{"formula": "gas-phase ion-pair formation e⁻ + ZrCl3(OSiMe3) → ZrCl3⁻ + OSiMe3⁺ (rearranged) + e⁻", "xc": "B2GP-PLYP-D3(BJ)//ωB97X-D3(BJ)", "remark": "not checked against measurements; a ground state's spin is unsure; spin-contaminated", "thermochemical onset at 0 K [eV]": 10.57}
{"formula": "In2O3 (amorphous)", "case": "O atom (bonded to 4 In; 2.89 Å from the defect) at an O vacancy (charge +2; the missing O was bonded to 3 In; nearest metals In at 2.1 Å, In at 2.5 Å, In at 3.3 Å, In at 3.4 Å and In at 3.5 Å)", "xc": "LAK on r2SCAN geometries", "remark": "such values missed their lab check; a learned potential made the glass; includes a lasting rearrangement of the glass", "¹⁷O quadrupolar coupling constant C_Q [MHz]": -3.79}
{"formula": "gas-phase dissociation tBuNH2 → (CH3)2CNH2 + CH3", "case": "parent molecule: tert-butylamine", "xc": "B2GP-PLYP-D3(BJ)//ωB97X-D3(BJ)", "remark": "not checked against measurements", "bond dissociation energy (BDE) at 0 K [eV]": 3.33}
{"formula": "zinc-blende indium(III) arsenide", "sg": "F-43m", "case": "interstitial hydrogen atom, q = +1, n_def = 1 × 10²⁰ cm⁻³, no scattering by free carriers", "xc": "r2SCAN + T-matrix and Boltzmann transport", "remark": "this method missed its lab check on dopants that give free carriers; the defect's scattering is probably a little low; the host's gap nearly or wholly closes in this functional; rough, as an atom is too loosely held to be harmonic", "κ_L at 200 K [W/(m K)]": 17.1, "κ_L at 400 K [W/(m K)]": 9.69, "κ_L at 600 K [W/(m K)]": 6.71}
{"formula": "a shorted capacitor of wurtzite Ga0.67Sc0.33N (0001) between Ti(0001) electrodes", "case": "8 cation planes thick, ordered alloy with zigzag chains of the rarer cation, hcp Ti strained to fit the film, single domain", "xc": "r2SCAN+rVV10", "remark": "not checked against measurements; an electrode reconstructed; an interface reacted", "out-of-plane electric field in the film (negative when opposite to the polarization) [MV/cm]": 3.2}
{"formula": "isolated neutral Ge–Nb diatomic system", "case": "lowest state found, E(AB) − E(A) − E(B)", "xc": "scalar-relativistic r2SCAN", "remark": "not checked against measurements", "energy relative to the separated atoms at R = 1.3 Å [eV]": 40.00, "energy relative to the separated atoms at R = 1.4 Å [eV]": 25.28, "energy relative to the separated atoms at R = 1.5 Å [eV]": 15.66, "energy relative to the separated atoms at R = 1.6 Å [eV]": 9.159, "energy relative to the separated atoms at R = 1.8 Å [eV]": 1.706, "energy relative to the separated atoms at R = 2 Å [eV]": -1.334}
{"formula": "isolated neutral N–V diatomic system", "case": "lowest-lying state found, classical elastic scattering, repulsive part of the interaction, vs. relative kinetic energy", "xc": "scalar-relativistic LDA", "remark": "not checked against measurements", "momentum transfer cross-section σ_mt at a collision energy of 100 eV [Å²]": 1.86, "momentum transfer cross-section σ_mt at a collision energy of 300 eV [Å²]": 1.13, "momentum transfer cross-section σ_mt at a collision energy of 1000 eV [Å²]": 0.527, "momentum transfer cross-section σ_mt at a collision energy of 3000 eV [Å²]": 0.214}
{"formula": "titanium disilicide (TiSi2)", "sg": "Fddd", "case": "freestanding (001) thin film (t = 0.64 nm), cell axes a, b, c in order of increasing length, atomic layers: 3, adsorbate: ordered atomic N on the top side, areal density: 5.1 atoms/nm²", "xc": "r2SCAN", "remark": "not checked against measurements", "adsorption energy per N atom relative to ½ N2 (negative = bound, no ZPE) [eV]": -1.65}
{"formula": "Mo(NH3)(CO)(ads) on β-Mo2N(001) (Mo/N-term.)", "xc": "rev-vdW-DF2", "shortest Mo-N distance (adsorbate Mo, surface N) [Å]": 2.03, "nearest-neighbor distance from adsorbate Mo to surface Mo [Å]": 2.31, "shortest C-Mo distance (adsorbate C, surface Mo) [Å]": 1.97, "intramolecular Mo–C bond length of the adsorbed species [Å]": 2.17, "intramolecular Mo–O bond length of the adsorbed species [Å]": 2.37, "intramolecular C–O bond length of the adsorbed species [Å]": 1.23}
{"formula": "α-quartz silicon dioxide", "sg": "P3_221", "case": "iron replacing silicon, net magnetization 5 μB (q = -1), 4 μB (q = -2)", "xc": "DD-r2SCAN", "transition level ε(-2/-1) measured from the VBM [eV]": 8.95, "transition level ε(-2/-1) measured down from the CBM [eV]": 1.64}
{"formula": "bare Cu(111) slab", "case": "reaction C2H5S* → C2H5* + S* at a full inhibitor layer of ethanethiol (bound by EtSH → C2H5S* + ½ H2; 6.1 per nm²), 1.48 nm² supercell", "xc": "transition-state theory on optB88-vdW//r2SCAN+rVV10", "remark": "r2SCAN+rVV10 missed its lab check on layers' densities and losses; a higher saddle may lie on the way; a surface atom is also pulled from its site; the product can fall back, so it assumes a further step that takes 1 s; the products may lie far above their lowest places", "log10 of the net turnover frequency in s⁻¹ at 150 °C, neglecting competing reactions": -5.2, "log10 of the net turnover frequency in s⁻¹ at 250 °C, neglecting competing reactions": -4.2, "log10 of the net turnover frequency in s⁻¹ at 350 °C, neglecting competing reactions": -3.5, "log10 of the net turnover frequency in s⁻¹ at 450 °C, neglecting competing reactions": -3.1}
{"formula": "Si(100)-(2×1), with one OH and one H on each dimer, and every OH on the same side of the row", "case": "C atom (in C6H19N3Sn; bonded to 3 H and N; one of 6 alike) of reacted Sn(NMe2)4 (split into C6H19N3Sn (with H from the slab, on Si) and C2H6N (on Si)), coverage 0.85 per nm²", "xc": "PBEsol ΔSCF on r2SCAN+rVV10 geometries", "remark": "its lab check passed, but had no case like this; other products may be lower", "binding energy E_b of the carbon 1s level with respect to the vacuum level of the surface without adsorbates (calibrated to one measured line) [eV]": 290.44}
{"formula": "all-amorphous Al2O3-on-SiO2 stack", "case": "O atom (bonded to 1 Si at 1.60 Å and 1 Al at 1.76 Å with an angle of 143°; 1.4 Å into the amorphous SiO2 from the interface) in a stack", "xc": "r2SCAN ΔSCF on HSE06 geometries", "remark": "atoms' shifts narrowly missed their lab check; one small model of the interface; includes this model's interface dipole", "O 1s binding energy shift relative to the average inside the amorphous Al2O3 [eV]": -0.59}
{"formula": "wurtzite gallium(III) nitride", "sg": "P6_3mc", "case": "interstitial rhodium atom, net magnetization 2 μB (q = +1), 1 μB (q = 0)", "xc": "DD-r2SCAN", "remark": "such values missed their lab check", "Franck-Condon photoionization energy for electron release from charge 0 [eV]": 2.33, "vertical emission energy for radiative capture of a hole by the defect in charge state 0 [eV]": 1.36}
{"formula": "O-modified W(110) (7.1 O nm⁻² added to the bare surface)", "case": "recoil ejection of O from the surface, outermost O atom with 3 O-W bonds to the surface, 7.773 eV recoil along the outward surface normal, 0.85 nm² cell, 0 K, single trajectory", "xc": "r2SCAN molecular dynamics", "maximum restoring force F_max on O [eV/Å]": 5.62, "vertical rise Δz of O at maximum force [Å]": 0.71, "exit angle relative to the surface normal as the oxygen breaks free [degrees]": 11, "surface-parallel component of the O kinetic energy at escape [eV]": 0.02, "instantaneous kinetic energy of the substrate atoms as the O breaks clear [eV]": 0.16, "maximum slab-atom displacement d_max as the O clears the surface [Å]": 0.14}
{"formula": "the reaction SiClF* → SiF* + Cl* on Si-terminated tetragonal WSi2(112)", "xc": "harmonic transition-state theory on rev-vdW-DF2", "remark": "this method missed its lab check on barriers", "base-10 logarithm of the forward reaction rate constant in s⁻¹ at 200 °C": 9.3, "base-10 logarithm of the forward reaction rate constant in s⁻¹ at 300 °C": 9.8, "base-10 logarithm of the forward reaction rate constant in s⁻¹ at 400 °C": 10.2}
{"formula": "amorphous TiO2 with 4.1 OH/nm²", "case": "reaction O-[C5H13O2Si]* + MoO2Cl2 → O-MoOCl2(O[C5H13O2Si])* at a full inhibitor layer of trimethoxy(propyl)silane (bound by Si(nPr)(OMe)3 + H* → SiC5H13O2* + CH4O; 2.0 per nm²), 1.46 nm² supercell", "xc": "ωB97M-V//r2SCAN+rVV10", "remark": "not checked against measurements; one patch of a glass that a learned potential made", "E(adsorbed products) − E(separated reactants) [eV]": -0.46}
{"formula": "bare Ru(0001) slab", "case": "reaction Ru(cymene)(chd) → C16H21Ru* + H* (by C-H scission; Ru(cymene)(chd) = (1,3-cyclohexadiene)(p-cymene)ruthenium) at a full inhibitor layer of bis(dimethylamino)dimethylsilane (bound by SiMe2(NMe2)2 → SiC6H17N2* + ½ H2; 1.9 per nm²), less one molecule per cell,, lateral cell area 1.57 nm², under 10 Pa of gas", "xc": "transition-state theory on optB88-vdW//r2SCAN+rVV10", "remark": "not checked against measurements; a spectator ligand has slipped on or left its metal; assumes that the H is carried off; from a constrained structure, not a true saddle; the top may be a constrained point on the way into the layer; with estimated vibrations", "log10 of the net turnover frequency in s⁻¹ at 150 °C, neglecting competing reactions": -2.5, "log10 of the net turnover frequency in s⁻¹ at 250 °C, neglecting competing reactions": -0.2, "log10 of the net turnover frequency in s⁻¹ at 350 °C, neglecting competing reactions": -0.4}
{"formula": "bimolecular surface reaction of MoF5 and AlH2 adsorbates to MoF4 and AlH2F adsorbates on the (110) face of molybdenum", "xc": "rev-vdW-DF2", "remark": "this method puts whole depositions too far uphill", "reaction energy for separately adsorbed reactants and products [eV]": -1.44}
{"formula": "hafnon (hafnium orthosilicate)", "case": "phosphorus replacing silicon, charge -2, spin 1/2, about C1 symmetry, nucleus: Si with 4 O at 1.66 to 1.75 Å and 1 P at 2.44 Å, 2.44 Å from the atom with the most spin", "xc": "PBEsol on HSE06 geometries", "remark": "this charge is never the stable one; the isotropic part lacks core polarization", "²⁹Si isotropic hf coupling (A_xx + A_yy + A_zz)/3 [MHz]": -50.3, "anisotropic part b of the silicon-29 hyperfine interaction (where A∥ = a + 2b) [MHz]": -4.91}
{"formula": "2,2,6,6-tetramethyl-3,5-heptanedione (enol) adsorbed on β-Si3N4(0001) with 6.0 F and 6.0 NH per nm²", "case": "undissociated, 0.67 molecules/nm²", "xc": "RPBE-D3//r2SCAN+rVV10", "remark": "not checked against measurements", "E_ads (negative for stable adsorption) [eV]": -0.64}
{"formula": "reactant complex of the gas-phase reaction Al(CH3CH(CH3)O)(CH3)2 + SiH3NHSiH3 → Al(CH3CH(CH3)O)(N(SiH3)2)(CH3) + CH4", "case": "singlet; second reactant: a molecular model of an imide bridge; surface modeled: silicon nitride", "xc": "ωB97X-D3(BJ)", "scissile Al–C bond distance [Å]": 1.96, "Al–C Mayer BO (bond cleaved in the reaction)": 1.11, "scissile H–N bond distance [Å]": 1.02, "H–N Mayer BO (bond cleaved in the reaction)": 0.88, "Al–N distance (bond formed in the reaction) [Å]": 1.98, "MBO(Al–N) for the bond formed during the reaction": 0.56}
{"formula": "wurtzite ZnO", "sg": "P63mc", "case": "Sn on Zn's site next to interstitial H, charge +1, atom: Sn with 3 O at 2.09 to 2.10 Å, part of the defect", "xc": "r2SCAN", "ground-state q_Bader(Sn) [e]": 1.42}
{"formula": "interstitial H in amorphous In-Ga-Zn oxide (In:Ga:Zn = 2:1:1)", "case": "charge -1, with H bonded to In at 1.88 Å, In at 1.93 Å, and 2.52 Å from the nearest O", "xc": "r2SCAN", "remark": "a learned potential made the glass; this method's wavenumbers just missed their lab check", "top harmonic frequency among the H vibrations [cm-1]": 1546, "Bader charge on H [e]": -0.45}